Relaxed structures from a DFT study of an ordered monolayer of the thiol C10H5F17S (R-SH → RS* + H*, R = 1H,1H,2H,2H-perfluorodecyl, H* on a surface anion) on bare GaN(10-10)

They can include metastable forms, forms that only their symmetry keeps from distorting, and reference structures, such as a clean host or a free molecule. Many lattices were held, and may come from another functional. Learned potentials proposed many of the starting structures, and made any amorphous part.

A slab (10 C, 17 F, 16 Ga, 5 H, 16 N and 1 S atoms), relaxed in rev-vdW-DF2 with the first 16 atoms held:
65
Lattice="0.3234 6.0632 0 -5.2608 3.0316 0 0 0 42" pbc="T T F"
N -4.797 5.507 1
N -2.005 7.022 1
Ga -3.942 3.932 1.248
Ga -1.15 5.448 1.248
Ga -1.228 2.262 1.797
Ga -3.697 6.809 1.797
N -2.155 3.97 1.881
N -4.624 8.518 1.881
N -0.935 1.723 3.729
N -3.404 6.27 3.729
Ga -0.011 0.02 3.779
Ga -2.48 4.567 3.779
N -3.561 3.231 4.649
N -0.769 4.747 4.649
Ga -5.098 6.062 4.622
Ga -2.306 7.578 4.622
Ga -3.865 3.789 6.519
Ga -1.077 5.315 6.512
N -4.785 5.513 6.494
N -2.022 7.023 6.495
Ga -1.243 2.291 7.375
N -2.169 4.017 7.449
N -4.636 8.518 7.425
Ga -3.703 6.814 7.46
N -0.929 1.691 9.171
Ga -5.208 3.04 9.282
Ga -2.519 4.532 9.341
N -3.405 6.272 9.422
Ga -2.614 1.658 10.168
Ga 0.089 2.967 10.208
N -3.586 3.253 10.226
N -0.75 4.728 10.182
H -0.886 5.066 11.146
S -0.993 1.834 12.104
H -1.982 3.988 12.643
H -3.819 2.47 13.095
C -1.741 3.08 13.216
C -3.017 2.523 13.852
H -0.988 3.318 13.983
H -2.521 7.58 14.265
F -3.719 4.705 14.525
F -0.218 6.009 14.788
C -3.477 3.421 14.987
C -4.773 2.906 15.697
F -2.481 3.522 15.937
F -4.257 7.651 16.01
F -0.086 1.964 16.673
F -1.96 6.383 16.778
C -5.192 3.677 16.998
C -0.938 6.196 17.665
F -4.186 3.558 17.911
F -0.809 4.864 17.922
F -1.754 2.198 18.753
F -3.671 6.627 18.796
C -1.309 6.926 19.01
C -2.644 6.423 19.673
F -0.618 0.672 19.903
F -2.536 5.086 19.923
F -3.476 2.409 20.801
F -0.127 3.728 20.862
C -3.008 7.135 21.021
C -4.33 6.626 21.692
F -2.003 6.94 21.924
F -4.222 5.33 22.057
F -4.556 7.371 22.798

A slab (10 C, 17 F, 16 Ga, 5 H, 16 N and 1 S atoms), relaxed in rev-vdW-DF2 with the first 16 atoms held:
65
Lattice="5.5842 3.0316 0 -2.4687 4.5474 0 0 0 42" pbc="T T F"
N 0.464 2.475 1
N 3.256 3.991 1
Ga 1.319 0.9 1.248
Ga 4.111 2.416 1.248
Ga -1.228 2.262 1.797
Ga 1.564 3.777 1.797
N -2.155 3.97 1.881
N 0.637 5.486 1.881
N -0.935 1.723 3.729
N 1.857 3.239 3.729
Ga -0.011 0.02 3.779
Ga 2.781 1.536 3.779
Ga 0.163 3.03 4.622
Ga 2.955 4.546 4.622
N -0.769 4.747 4.649
N 2.023 6.263 4.649
Ga 1.395 0.762 6.512
Ga 4.185 2.276 6.519
N 0.462 2.475 6.49
N 3.25 3.994 6.504
Ga -1.229 2.286 7.411
Ga 1.538 3.79 7.415
N -2.161 3.999 7.432
N 0.615 5.509 7.437
Ga 2.822 1.532 9.325
N -0.919 1.711 9.291
N 1.834 3.21 9.296
Ga 3.09 7.559 9.312
Ga 2.876 4.665 9.942
N -0.758 4.724 10.162
N 2.025 6.266 10.196
Ga 0.151 3.008 10.296
H -0.909 5.075 11.126
H 4.762 3.46 12.031
S 0.562 2.432 12.438
C 4.822 4.239 12.811
H 3.85 4.756 12.886
F 1.636 6.062 13.636
H -1.899 4.599 14.096
C 5.173 3.586 14.153
C 4.125 2.561 14.543
F 2.873 3.138 14.526
H -0.353 1.317 14.947
F 0.694 4.463 15.639
F 3.097 5.853 15.938
C 1.889 6.507 15.963
F 2.058 1.634 16.501
C 0.787 5.522 16.495
F 4.455 3.008 16.839
F -0.105 2.902 17.663
F 2.251 4.336 17.963
C 1.048 4.979 17.95
C -0.052 3.99 18.487
F -1.257 4.629 18.452
F 1.104 6.047 18.799
F 4.65 4.411 19.692
F 1.392 2.838 20.007
C 0.188 3.479 19.956
F 3.452 6.132 20.429
C -0.911 2.491 20.481
F 0.225 4.553 20.798
C -0.713 2.003 21.955
F 0.471 1.373 22.109
F 3.877 4.162 22.243
F -0.78 3.033 22.825

A slab (10 C, 17 F, 16 Ga, 5 H, 16 N and 1 S atoms), relaxed in rev-vdW-DF2 with the first 16 atoms held:
65
Lattice="0.3234 6.0632 0 -5.2608 3.0316 0 0 0 42" pbc="T T F"
N -4.797 5.507 1
N -2.005 7.022 1
Ga -3.942 3.932 1.248
Ga -1.15 5.448 1.248
Ga -1.228 2.262 1.797
Ga -3.697 6.809 1.797
N -2.155 3.97 1.881
N -4.624 8.518 1.881
N -0.935 1.723 3.729
N -3.404 6.27 3.729
Ga -0.011 0.02 3.779
Ga -2.48 4.567 3.779
N -3.561 3.231 4.649
N -0.769 4.747 4.649
Ga -5.098 6.062 4.622
Ga -2.306 7.578 4.622
Ga -3.871 3.799 6.512
Ga -1.072 5.305 6.518
N -4.789 5.522 6.494
N -2.017 7.016 6.493
Ga -1.245 2.29 7.374
N -2.188 4.007 7.448
N -4.619 8.529 7.425
Ga -3.698 6.817 7.458
N -0.913 1.701 9.17
Ga -2.429 4.581 9.339
Ga 0.287 6.024 9.281
N -3.405 6.272 9.421
Ga -2.536 1.542 10.208
Ga 0.034 3.095 10.165
N -3.557 3.205 10.182
N -0.775 4.78 10.224
H -3.765 3.504 11.146
S -0.999 1.836 12.105
H -2.221 3.877 12.601
H 0.039 4.549 13.127
C -1.631 3.164 13.195
H -2.275 2.681 13.945
C -0.465 3.898 13.863
H -4.993 6.216 14.271
F -1.907 5.669 14.571
F -4.991 3.509 14.875
C -0.965 4.753 15.012
C 0.175 5.552 15.733
F -1.6 3.955 15.944
F -4.029 7.735 15.938
F -1.338 6.947 16.941
F -4.348 5.042 16.955
C -0.218 6.177 17.114
C -4.705 4.031 17.801
F -3.611 3.249 18.045
F -0.504 5.146 17.955
F -0.757 2.682 18.869
C 0.08 1.644 19.158
F -3.125 5.896 19.258
F -0.608 0.726 19.889
C -4.002 5.207 20.046
F -3.352 4.137 20.596
F -4.723 7.387 20.679
C -4.476 6.155 21.203
F -0.368 2.641 21.756
F -2.221 6.635 21.864
C -3.44 6.33 22.361
F -3.346 5.207 23.103
F -3.85 7.342 23.16

A slab (20 C, 34 F, 40 Ga, 10 H, 40 N and 2 S atoms), relaxed in rev-vdW-DF2 with the first 40 atoms held:
146
Lattice="-2.1454 10.6106 0 -8.053 1.5158 0 0 0 42" pbc="T T F"
N -2.328 0.959 1
N -7.589 3.991 1
N -4.797 5.507 1
N -2.005 7.022 1
N -7.266 10.054 1
Ga -6.734 2.416 1.248
Ga -3.942 3.932 1.248
Ga -1.15 5.448 1.248
Ga -6.411 8.479 1.248
Ga -3.619 9.995 1.248
Ga -1.228 2.262 1.797
Ga -6.489 5.293 1.797
Ga -3.697 6.809 1.797
Ga -8.957 9.841 1.797
Ga -6.165 11.357 1.797
N -4.948 2.455 1.881
N -2.155 3.97 1.881
N -7.416 7.002 1.881
N -4.624 8.518 1.881
N -9.885 11.549 1.881
N -0.935 1.723 3.729
N -6.196 4.754 3.729
N -3.404 6.27 3.729
N -8.665 9.302 3.729
N -5.873 10.818 3.729
Ga -0.011 0.02 3.779
Ga -5.272 3.052 3.779
Ga -2.48 4.567 3.779
Ga -7.74 7.599 3.779
Ga -4.948 9.115 3.779
Ga -2.63 1.514 4.622
N -6.354 1.715 4.649
N -3.561 3.231 4.649
Ga -7.89 4.546 4.622
Ga -5.098 6.062 4.622
N -8.822 6.263 4.649
Ga -2.306 7.578 4.622
N -6.03 7.778 4.649
N -3.238 9.294 4.649
Ga -7.567 10.609 4.622
N -2.351 0.961 6.491
Ga -6.649 2.272 6.518
Ga -3.873 3.788 6.529
N -7.581 3.99 6.477
N -4.801 5.517 6.531
Ga -9.126 6.827 6.509
N -2.011 7.021 6.484
Ga -6.325 8.336 6.523
Ga -3.554 9.864 6.511
N -7.242 10.062 6.497
Ga -1.243 2.288 7.365
N -2.162 4.012 7.429
Ga -6.514 5.285 7.436
Ga -3.691 6.846 7.431
N -7.427 7.008 7.433
Ga -8.959 9.857 7.37
N -9.904 11.556 7.406
Ga -4.031 0.78 7.462
N -4.97 2.487 7.457
N -4.631 8.557 7.465
N -0.927 1.695 9.16
N -8.64 9.279 9.192
Ga -8.007 1.537 9.265
Ga -2.522 4.518 9.309
N -3.365 6.283 9.349
Ga -7.68 7.593 9.298
Ga -5.252 2.998 9.412
N -6.24 4.709 9.378
Ga -4.979 9.085 9.356
N -5.858 10.817 9.406
Ga -5.171 6.167 9.989
Ga -7.675 10.69 10.094
N -6.388 1.71 10.223
Ga -2.607 1.652 10.156
N -3.566 3.251 10.206
Ga -7.993 4.487 10.217
N -8.812 6.252 10.169
Ga -2.228 7.616 10.221
N -6.031 7.771 10.227
N -3.222 9.288 10.175
H -8.96 6.581 11.135
H -3.352 9.631 11.138
S -1.081 1.913 12.13
S -9.068 9.042 12.197
H -2.288 4.013 12.345
H -3.937 2.182 12.654
H -3.919 7.604 12.77
H -2.179 9.524 12.942
C -2.056 3.188 13.032
F -4.66 4.565 13.375
C -2.017 8.517 13.359
C -3.362 2.555 13.518
C -3.334 7.809 13.684
F -6.245 2.357 13.76
H -1.441 3.552 13.867
F -4.627 9.792 13.912
F -6.177 7.474 14.026
H -3.16 1.716 14.2
C -4.254 3.553 14.234
H -3.137 6.844 14.177
H -9.461 10.15 14.268
C -4.203 8.657 14.59
C -5.535 2.865 14.817
F -6.931 4.796 14.939
C -5.458 7.895 15.114
F -0.475 1.111 15.166
F -3.575 4.169 15.267
F -6.869 9.787 15.372
F -8.422 7.547 15.549
F -5.106 1.821 15.591
C -6.493 3.741 15.696
F -3.48 9.085 15.683
F -4.997 6.798 15.793
C -6.405 8.703 16.063
C -7.759 2.978 16.241
F -1.064 3.39 16.565
C -7.642 7.909 16.614
F -2.633 1.143 16.708
F -5.782 4.21 16.76
F -7.348 1.851 16.886
F -8.948 9.861 17.021
F -2.479 6.015 17.121
F -5.673 9.129 17.134
C -0.607 2.286 17.232
F -7.189 6.79 17.247
C -8.522 8.719 17.637
C -1.857 1.502 17.775
F -3.243 3.415 18.142
C -1.725 6.433 18.179
F -4.843 1.195 18.313
F -7.906 4.191 18.298
F -1.427 0.38 18.417
F -3.166 8.32 18.414
F -7.746 9.046 18.709
C -2.761 2.305 18.772
F -4.662 6.002 18.759
F -1.283 5.347 18.879
C -2.651 7.276 19.12
C -4.004 1.527 19.318
C -3.866 6.498 19.73
F -2.019 2.681 19.853
F -5.783 11.019 19.978
F -4.664 2.34 20.175
F -1.918 7.763 20.164
F -3.454 5.487 20.524
F -4.587 7.367 20.475

A slab (20 C, 34 F, 40 Ga, 10 H, 40 N and 2 S atoms), relaxed in rev-vdW-DF2 with the first 40 atoms held:
146
Lattice="-2.1454 10.6106 0 -8.053 1.5158 0 0 0 42" pbc="T T F"
N -2.328 0.959 1
N -7.589 3.991 1
N -4.797 5.507 1
N -2.005 7.022 1
N -7.266 10.054 1
Ga -6.734 2.416 1.248
Ga -3.942 3.932 1.248
Ga -1.15 5.448 1.248
Ga -6.411 8.479 1.248
Ga -3.619 9.995 1.248
Ga -1.228 2.262 1.797
Ga -6.489 5.293 1.797
Ga -3.697 6.809 1.797
Ga -8.957 9.841 1.797
Ga -6.165 11.357 1.797
N -4.948 2.455 1.881
N -2.155 3.97 1.881
N -7.416 7.002 1.881
N -4.624 8.518 1.881
N -9.885 11.549 1.881
N -0.935 1.723 3.729
N -6.196 4.754 3.729
N -3.404 6.27 3.729
N -8.665 9.302 3.729
N -5.873 10.818 3.729
Ga -0.011 0.02 3.779
Ga -5.272 3.052 3.779
Ga -2.48 4.567 3.779
Ga -7.74 7.599 3.779
Ga -4.948 9.115 3.779
Ga -2.63 1.514 4.622
N -6.354 1.715 4.649
N -3.561 3.231 4.649
Ga -7.89 4.546 4.622
Ga -5.098 6.062 4.622
N -8.822 6.263 4.649
Ga -2.306 7.578 4.622
N -6.03 7.778 4.649
N -3.238 9.294 4.649
Ga -7.567 10.609 4.622
N -2.32 0.958 6.477
Ga -6.666 2.276 6.526
Ga -3.866 3.795 6.512
N -7.6 4 6.524
N -4.8 5.506 6.487
Ga -9.122 6.818 6.524
N -1.989 7.029 6.507
Ga -6.344 8.345 6.509
Ga -3.532 9.851 6.518
N -7.282 10.055 6.485
Ga -4.033 0.774 7.365
Ga -1.258 2.256 7.435
N -4.956 2.494 7.429
N -2.173 3.981 7.447
Ga -6.487 5.326 7.421
Ga -3.705 6.819 7.392
N -4.641 8.523 7.406
Ga -8.961 9.88 7.443
N -7.425 7.038 7.453
N -9.905 11.583 7.455
N -3.394 6.246 9.25
N -5.86 10.794 9.158
Ga -5.313 3.002 9.311
Ga -2.426 4.561 9.325
N -6.166 4.761 9.315
Ga -7.77 7.564 9.339
Ga -4.897 9.116 9.26
N -0.98 1.675 9.374
N -8.631 9.305 9.38
Ga -10.18 12.101 9.412
Ga -7.96 4.648 9.969
Ga -2.392 7.69 10.015
Ga -2.726 1.453 10.223
N -6.351 1.732 10.217
N -3.555 3.214 10.186
N -8.817 6.252 10.223
N -6.021 7.779 10.153
N -3.268 9.29 10.209
Ga -7.533 10.746 10.161
Ga -5.063 6.086 10.255
H -6.16 8.121 11.114
H -3.732 3.529 11.153
S -5.961 10.955 12.13
H -5.106 2.389 12.422
S -4.294 5.773 12.364
H -7.267 5.969 12.522
H -8.774 11.075 12.838
H -5.476 7.834 12.923
C -4.784 1.577 13.091
C -5.426 6.82 13.353
F -8.345 7.998 13.354
C -6.807 6.179 13.503
F -7.48 2.762 13.659
C -8.157 11.475 13.66
H -4.135 1.973 13.885
F -1.631 4.136 13.967
H -6.708 5.223 14.039
C -7.79 7.081 14.235
F -2.801 9.379 14.224
H -4.945 6.926 14.336
H -7.856 10.634 14.307
C -6.9 1.794 14.466
C -8.937 6.282 14.933
F -1.829 0.999 15.055
F -2.301 6.674 15.169
F -7.158 7.823 15.216
C -2.138 10.104 15.181
F -6.168 2.466 15.421
F -4.059 4.795 15.435
F -8.341 5.327 15.713
C -1.839 5.589 15.856
C -1.054 0.337 15.968
F -9.594 10.749 16.057
F -4.593 9.011 16.211
C -3.084 4.792 16.395
F -6.137 11.293 16.512
F -2.732 3.499 16.64
F -0.412 1.253 16.746
F -9.17 7.531 16.934
C -4.114 10.082 16.915
F -5.965 5.707 17.177
C -5.346 10.837 17.53
F -3.628 6.768 17.631
F -5.289 3.658 17.715
C -3.668 5.407 17.721
F -6.924 9.055 17.698
F -3.331 9.638 17.938
C -5.15 4.983 18.002
F -2.738 1.29 18.25
C -6.248 9.954 18.471
F -7.934 11.665 18.491
F -2.889 5.003 18.766
F -7.692 4.075 19.127
F -7.739 6.275 19.144
F -9.237 9.378 19.1
C -7.291 10.777 19.305
F -5.462 9.271 19.351
C -5.606 5.211 19.482
C -7.158 5.185 19.688
F -5.152 6.424 19.915
C -8.39 9.909 20.005
F -4.485 0.855 20.28
F -5.07 4.23 20.262
F -7.83 8.911 20.725
F -9.096 10.704 20.84
F -7.421 5.172 21.013

A slab (20 C, 34 F, 40 Ga, 10 H, 40 N and 2 S atoms), relaxed in rev-vdW-DF2 with the first 40 atoms held:
146
Lattice="-2.1454 10.6106 0 -8.053 1.5158 0 0 0 42" pbc="T T F"
N -2.328 0.959 1
N -7.589 3.991 1
N -4.797 5.507 1
N -2.005 7.022 1
N -7.266 10.054 1
Ga -6.734 2.416 1.248
Ga -3.942 3.932 1.248
Ga -1.15 5.448 1.248
Ga -6.411 8.479 1.248
Ga -3.619 9.995 1.248
Ga -1.228 2.262 1.797
Ga -6.489 5.293 1.797
Ga -3.697 6.809 1.797
Ga -8.957 9.841 1.797
Ga -6.165 11.357 1.797
N -4.948 2.455 1.881
N -2.155 3.97 1.881
N -7.416 7.002 1.881
N -4.624 8.518 1.881
N -9.885 11.549 1.881
N -0.935 1.723 3.729
N -6.196 4.754 3.729
N -3.404 6.27 3.729
N -8.665 9.302 3.729
N -5.873 10.818 3.729
Ga -0.011 0.02 3.779
Ga -5.272 3.052 3.779
Ga -2.48 4.567 3.779
Ga -7.74 7.599 3.779
Ga -4.948 9.115 3.779
Ga -2.63 1.514 4.622
N -6.354 1.715 4.649
N -3.561 3.231 4.649
Ga -7.89 4.546 4.622
Ga -5.098 6.062 4.622
N -8.822 6.263 4.649
Ga -2.306 7.578 4.622
N -6.03 7.778 4.649
N -3.238 9.294 4.649
Ga -7.567 10.609 4.622
N -2.33 0.954 6.492
Ga -6.663 2.274 6.524
Ga -3.866 3.792 6.513
N -7.587 3.999 6.496
Ga -1.073 5.303 6.518
N -4.798 5.507 6.489
N -2.012 7.021 6.499
Ga -6.341 8.346 6.511
Ga -3.537 9.85 6.527
N -7.265 10.066 6.505
Ga -4.016 0.778 7.422
Ga -1.243 2.271 7.406
N -4.956 2.485 7.437
N -2.173 3.99 7.431
Ga -6.488 5.321 7.41
Ga -3.723 6.822 7.413
N -7.423 7.034 7.439
N -4.654 8.536 7.436
Ga -8.981 9.874 7.387
N -9.902 11.581 7.451
N -0.944 1.705 9.272
Ga -5.302 3.023 9.317
Ga -2.433 4.559 9.315
N -6.175 4.763 9.294
N -3.41 6.243 9.282
Ga -7.757 7.542 9.325
Ga -4.904 9.101 9.316
N -8.651 9.268 9.299
N -5.849 10.806 9.318
Ga -0.006 0.002 9.413
Ga -7.962 4.662 9.949
Ga -7.647 10.755 9.94
Ga -2.388 7.691 9.98
N -3.561 3.221 10.134
N -6.352 1.734 10.222
N -8.825 6.261 10.21
N -6.027 7.754 10.186
N -3.25 9.28 10.194
Ga -2.613 1.516 10.277
Ga -5.073 6.045 10.292
H -3.722 3.497 11.118
H -6.194 8.06 11.156
H -5.44 9.821 12.148
S -2.097 1.298 12.44
S -4.542 5.506 12.418
H -5.062 1.099 12.647
H -6.837 6.35 12.63
F -8.062 9.303 12.607
C -5.349 10.56 12.961
C -6.074 5.968 13.328
H -6.872 3.93 13.448
C -6.712 11.094 13.42
F -9.816 10.948 13.646
F -0.822 4.024 13.82
C -7.651 9.963 13.781
H -4.848 10.05 13.791
H -5.809 6.783 14.015
C -6.65 4.782 14.113
H -4.423 1.128 14.299
F -7.003 9.014 14.537
F -1.817 6.695 14.558
C -8.943 10.41 14.551
C -7.946 5.206 14.783
H -5.938 4.437 14.882
F -3.871 8.436 15.029
F -0.521 1.402 15.124
F -2.793 3.111 15.229
C -1.6 7.765 15.378
F -8.574 11.397 15.431
F -7.743 6.341 15.55
C -8.557 4.137 15.749
C -2.967 8.186 16.027
F -4.032 6.072 16.171
C -1.945 2.927 16.285
F -2.868 0.735 16.361
F -8.809 8.922 16.388
F -2.764 9.337 16.728
F -7.709 4.049 16.821
F -5.819 8.034 16.938
F -4.735 2.786 16.998
F -1.888 4.084 17.009
C -3.618 7.103 16.972
C -2.573 1.793 17.182
C -4.846 7.625 17.803
F -7.031 10.667 17.836
C -3.887 2.243 17.925
F -2.701 6.634 17.862
F -1.674 1.384 18.119
F -5.625 5.372 18.146
F -6.863 1.877 18.264
F -7.796 7.001 18.48
F -4.451 8.691 18.561
C -4.648 1.096 18.688
F -3.556 3.199 18.839
C -5.447 6.561 18.79
C -6.03 1.537 19.286
C -6.826 6.962 19.413
F -9.149 9.948 19.379
F -5.995 11.271 19.705
F -4.572 6.377 19.82
F -6.744 8.17 20.017
F -5.852 2.621 20.097
C -8.919 11.054 20.122
F -7.158 6.035 20.341
F -2.059 10.045 20.51
F -8.218 10.709 21.221

A slab (20 C, 34 F, 40 Ga, 10 H, 40 N and 2 S atoms), relaxed in rev-vdW-DF2 with the first 40 atoms held:
146
Lattice="-2.1454 10.6106 0 -8.053 1.5158 0 0 0 42" pbc="T T F"
N -2.328 0.959 1
N -7.589 3.991 1
N -4.797 5.507 1
N -2.005 7.022 1
N -7.266 10.054 1
Ga -6.734 2.416 1.248
Ga -3.942 3.932 1.248
Ga -1.15 5.448 1.248
Ga -6.411 8.479 1.248
Ga -3.619 9.995 1.248
Ga -1.228 2.262 1.797
Ga -6.489 5.293 1.797
Ga -3.697 6.809 1.797
Ga -8.957 9.841 1.797
Ga -6.165 11.357 1.797
N -4.948 2.455 1.881
N -2.155 3.97 1.881
N -7.416 7.002 1.881
N -4.624 8.518 1.881
N -9.885 11.549 1.881
N -0.935 1.723 3.729
N -6.196 4.754 3.729
N -3.404 6.27 3.729
N -8.665 9.302 3.729
N -5.873 10.818 3.729
Ga -0.011 0.02 3.779
Ga -5.272 3.052 3.779
Ga -2.48 4.567 3.779
Ga -7.74 7.599 3.779
Ga -4.948 9.115 3.779
Ga -2.63 1.514 4.622
N -6.354 1.715 4.649
N -3.561 3.231 4.649
Ga -7.89 4.546 4.622
Ga -5.098 6.062 4.622
N -8.822 6.263 4.649
Ga -2.306 7.578 4.622
N -6.03 7.778 4.649
N -3.238 9.294 4.649
Ga -7.567 10.609 4.622
N -2.324 0.963 6.512
Ga -6.664 2.28 6.512
Ga -3.859 3.785 6.524
N -7.595 3.994 6.484
Ga -1.08 5.311 6.52
N -4.791 5.504 6.485
N -2.015 7.032 6.511
Ga -6.334 8.341 6.512
Ga -3.536 9.852 6.524
N -7.267 10.055 6.491
Ga -1.229 2.299 7.413
N -4.97 2.464 7.426
N -2.169 4.002 7.446
Ga -6.498 5.321 7.385
Ga -3.723 6.81 7.43
N -7.427 7.035 7.421
N -4.64 8.536 7.437
Ga -8.959 9.871 7.414
Ga -6.185 11.368 7.411
N -9.892 11.587 7.456
N -6.182 4.737 9.208
N -0.886 1.719 9.346
Ga -5.235 3.051 9.293
N -3.423 6.234 9.342
Ga -7.767 7.558 9.303
Ga -4.901 9.102 9.318
N -8.644 9.304 9.292
N -5.869 10.797 9.293
Ga -2.446 4.537 9.39
Ga -2.168 10.586 9.352
Ga -2.69 1.646 9.96
Ga -2.373 7.695 9.966
Ga -7.891 4.707 10.078
N -6.016 7.748 10.128
N -6.331 1.703 10.19
N -3.574 3.229 10.181
N -8.818 6.289 10.221
N -3.243 9.292 10.225
Ga -5.134 6.012 10.259
Ga -7.547 10.591 10.278
H -6.226 8.068 11.092
H -6.482 1.992 11.169
H -3.167 0.645 12.181
H -4.436 3.429 12.332
S -5.862 5.403 12.338
S -7.309 9.839 12.392
H -2.838 5.316 12.577
H -4.428 8.998 12.732
C -5.792 10.678 12.994
C -4.665 4.221 13.059
F -0.72 0.388 13.239
F -1.968 3.026 13.355
C -3.379 4.947 13.466
C -4.804 9.644 13.543
H -3.936 0.79 13.771
F -8.561 6.862 13.847
H -5.17 3.795 13.939
F -2.205 8.406 14.032
H -3.608 5.804 14.119
C -2.443 4.011 14.207
C -3.612 10.321 14.193
H -5.303 9.01 14.295
F -6.567 1.499 14.7
F -7.718 4.453 14.798
C -1.216 4.735 14.846
C -2.662 9.329 14.939
F -1.894 0.647 15.112
F -3.126 3.368 15.222
F -6.295 6.673 15.506
F -7.924 9.694 15.595
C -8.287 5.343 15.666
F -1.713 5.708 15.675
C -9.483 11.503 15.656
F -3.417 8.668 15.872
C -7.14 6.105 16.425
F -4.659 1.525 16.534
F -7.803 1.844 16.516
C -8.561 10.523 16.477
F -0.943 3.135 16.605
F -5.913 4.067 16.683
F -4.051 5.872 16.943
F -5.716 9.692 17.081
F -7.685 7.092 17.188
F -9.329 9.77 17.313
C -7.482 11.272 17.346
C -6.293 5.183 17.372
C -4.994 5.865 17.93
C -6.432 10.341 18.047
F -5.982 1.367 18.319
F -2.643 1.463 18.267
F -5.267 7.155 18.278
F -7.07 4.813 18.432
F -2.106 4.846 18.585
F -3.515 9.647 18.668
F -7.099 9.422 18.804
F -4.516 3.787 19.028
C -5.418 11.095 18.979
C -4.41 5.139 19.191
F -2.687 6.792 19.434
C -2.907 5.457 19.481
C -4.303 10.198 19.614
F -3.956 1.053 20.015
F -5.136 5.513 20.282
F -1.391 0.371 20.408
F -4.842 9.214 20.367
F -2.594 5.006 20.715

A slab (10 C, 17 F, 24 Ga, 5 H, 24 N and 1 S atoms), relaxed in rev-vdW-DF2 with the first 24 atoms held:
81
Lattice="8.3763 4.5474 0 -2.4687 4.5474 0 0 0 42" pbc="T T F"
N 0.464 2.475 1
N 3.256 3.991 1
N 6.048 5.507 1
Ga 1.319 0.9 1.248
Ga 4.111 2.416 1.248
Ga 6.903 3.932 1.248
Ga -1.228 2.262 1.797
Ga 1.564 3.777 1.797
Ga 4.356 5.293 1.797
N -2.155 3.97 1.881
N 0.637 5.486 1.881
N 3.429 7.002 1.881
N -0.935 1.723 3.729
N 1.857 3.239 3.729
N 4.649 4.754 3.729
Ga -0.011 0.02 3.779
Ga 2.781 1.536 3.779
Ga 5.573 3.052 3.779
Ga 0.163 3.03 4.622
Ga 2.955 4.546 4.622
N -0.769 4.747 4.649
Ga 5.747 6.062 4.622
N 2.023 6.263 4.649
N 4.815 7.778 4.649
Ga 1.392 0.762 6.51
N 0.461 2.475 6.485
N 3.249 3.99 6.502
N 6.052 5.51 6.498
Ga 1.725 6.822 6.526
Ga 4.508 8.332 6.526
Ga -1.227 2.288 7.408
Ga 1.536 3.79 7.409
N -2.16 4 7.437
Ga 4.346 5.317 7.398
N 0.611 5.506 7.43
N 3.415 7.028 7.453
Ga 2.829 1.54 9.305
N -0.908 1.718 9.281
N 1.835 3.212 9.283
N 4.669 4.727 9.312
Ga 5.866 9.071 9.316
Ga 3.123 7.556 9.412
Ga 2.876 4.656 9.958
Ga 5.696 6.195 9.984
N -0.762 4.739 10.168
N 2.005 6.249 10.212
N 4.824 7.786 10.224
Ga 0.154 3.028 10.272
H -0.93 5.066 11.133
F 3.143 3.819 12.215
S 0.343 2.28 12.406
H 1.206 5.433 12.377
F 3.354 6.688 12.998
F 4.993 5.197 13.1
C 1.305 4.88 13.329
H -0.727 4.226 13.397
C 2.741 4.432 13.428
C 0.268 3.765 13.491
C 3.798 5.578 13.656
H 1.125 5.62 14.128
F 2.925 3.464 14.387
H 0.334 3.345 14.505
F 4.591 8.242 14.676
F 6.273 6.792 14.792
C 4.079 5.95 15.152
C 5.072 7.154 15.339
F 4.61 4.862 15.777
F 2.886 6.269 15.754
F 0.549 0.45 16.055
F -0.666 3.307 16.77
C 5.333 7.574 16.833
C -1.822 4.006 16.992
F 6.686 3.645 17.318
F 2.455 1.653 17.627
F 5.582 6.464 17.582
C -1.706 4.674 18.403
F -0.216 1.064 18.535
C -0.332 5.383 18.66
F 0.658 4.479 18.823
F -1.868 3.725 19.371
F 2.039 1.576 19.785

A slab (10 C, 17 F, 24 Ga, 5 H, 24 N and 1 S atoms), relaxed in rev-vdW-DF2 with the first 24 atoms held:
81
Lattice="8.3763 4.5474 0 -2.4687 4.5474 0 0 0 42" pbc="T T F"
N 0.464 2.475 1
N 3.256 3.991 1
N 6.048 5.507 1
Ga 1.319 0.9 1.248
Ga 4.111 2.416 1.248
Ga 6.903 3.932 1.248
Ga -1.228 2.262 1.797
Ga 1.564 3.777 1.797
Ga 4.356 5.293 1.797
N -2.155 3.97 1.881
N 0.637 5.486 1.881
N 3.429 7.002 1.881
N -0.935 1.723 3.729
N 1.857 3.239 3.729
N 4.649 4.754 3.729
Ga -0.011 0.02 3.779
Ga 2.781 1.536 3.779
Ga 5.573 3.052 3.779
Ga 0.163 3.03 4.622
Ga 2.955 4.546 4.622
N -0.769 4.747 4.649
Ga 5.747 6.062 4.622
N 2.023 6.263 4.649
N 4.815 7.778 4.649
Ga 1.393 0.761 6.511
Ga 4.192 2.276 6.525
N 0.464 2.476 6.491
N 3.248 3.99 6.501
N 6.051 5.51 6.496
Ga 4.506 8.332 6.526
Ga -1.229 2.286 7.407
Ga 1.54 3.793 7.414
N -2.162 3.997 7.431
Ga 4.344 5.319 7.392
N 0.614 5.509 7.435
N 3.411 7.029 7.455
Ga 2.824 1.535 9.312
N -0.918 1.707 9.278
N 1.851 3.223 9.298
N 4.662 4.735 9.299
Ga 5.874 9.067 9.313
Ga 3.118 7.568 9.411
Ga 2.878 4.687 9.964
Ga 5.685 6.2 9.977
N -0.753 4.721 10.149
N 1.996 6.27 10.235
N 4.819 7.791 10.218
Ga 0.155 3.008 10.259
H -0.948 5.045 11.114
H 3.316 2.509 12.345
S 0.347 2.269 12.378
H 1.498 4.426 12.43
F 4.171 4.827 12.502
C 1.488 3.525 13.068
C 2.908 2.97 13.265
F 3.502 7.624 13.426
C 3.84 4.098 13.656
H 2.903 2.2 14.05
H 1.072 3.833 14.037
F 5.981 5.915 14.189
C 5.17 3.679 14.352
F 5.693 8.868 14.374
F 3.207 4.979 14.505
C 5.938 4.855 15.048
F 4.854 2.774 15.331
C 7.407 4.515 15.488
F -0.356 2.268 15.7
F -0.545 5.063 15.662
F 5.233 5.206 16.164
F 4.918 7.908 16.222
C -0.304 1.08 16.379
F 2.164 2.974 16.485
C 1.192 0.821 16.777
F 1.586 5.562 17.391
C 1.887 2.054 17.456
F 7.362 5.742 17.536
F -1.237 4.31 17.636
C 0.759 6.27 18.192
F 1.054 2.621 18.374
F 3.834 2.882 18.528
F 0.525 5.564 19.319
